DFT-r2SCAN run on monolayer GeS in the SnS structure, at -2% strain along the zigzag axis with the other axis held, in a form with the polar displacement turned along the zigzag axis, on the polar form's lattice (remark: not checked against measurements) finished: energy relative to the polar phase = 1015.19 meV per 4-atom cell
r2SCAN+rVV10 run on SnS-type monolayer SnS, at -2% strain along the zigzag axis with the other axis held, in a form with the polar displacement turned along the zigzag axis, on the polar form's lattice (remark: not checked against measurements) finished: energy relative to the polar phase = 119.84 meV per 4-atom cell
DFT (LDA) run on monolayer GeSe in the SnS structure, at +4% biaxial strain, in a form with the polar displacement turned along the zigzag axis, on the polar form's lattice (remark: not checked against measurements) finished: energy relative to the polar phase = 44.51 meV per 4-atom cell
DFT-r2SCAN run on an SnS-type monolayer of SnTe, at +2% strain along the armchair axis with the other axis held, in a form with the cell's two metals shifted opposite ways, on the polar form's lattice (remark: not checked against measurements) finished: energy relative to the polar phase = 67.42 meV per 4-atom cell
r2SCAN+rVV10 run on monolayer SnSe in the SnS structure, at -2% strain along the armchair axis with the other axis held, in a form with the cell's two metals shifted opposite ways, on the polar form's lattice (remark: not checked against measurements) finished: energy relative to the polar phase = 40.72 meV per 4-atom cell